Computed values

[r2SCAN+rVV10] triclinic C4H9Br2NO2Pb2 (space group No. 2): energy offset between the first and second valence bands = 0.11 eV
[r2SCAN] K2Be5As4 (space group Cmcm): energy offset between the first and second valence bands = 0.00 eV